Task: estimate the MS0 result for LaRh2Si2N in I4/mmm.
Answer: ΔEf -1.1 eV per atom

Q: What does r2SCAN+D3(BJ)-ATM give for AlHfTaO6 in P4_2nm?
A: The ΔEf is -3.4 eV per atom.

Task: estimate the DFT (LDA) result for SrCaPb2TeSeS2 in Pm (remark: doubtful: it includes the strain energy of another functional's geometry).
Answer: ΔEf -1.3 eV per atom

Q: What does DFT-PBEsol give for Mg5Co in P4/mmm?
A: The ΔEf is 0.1 eV per atom.